Calculated properties

At the r2SCAN level, tetragonal K2NaOF (P4/nmm, No. 129) shows a mass density of 2.55 g/cm3, an E_compound − E_competing phases of 35 meV per atom and a crystal binding energy relative to isolated atoms of 3.19 eV/atom.
According to the learned potential PET-OMATPES, at its own relaxed structure and not DFT's, tetragonal Li2Ni4As3 (I4/mmm, No. 139) has a volume of the structure optimised with an ML potential alone of 14.08 A^3/atom, a formation energy after relaxation with a machine-learned potential only of -0.459 eV/atom and an energy above hull after MLIP-only relaxation of 32 meV per atom.
According to r2SCAN, Ti3Rh4Sn4 (R-3m) has a formation energy per atom of -0.68 eV/atom.
At the r2SCAN level, cubic CuMn2Se4 (Fd-3m, No. 227) shows a V/N of 20.4 A^3/atom.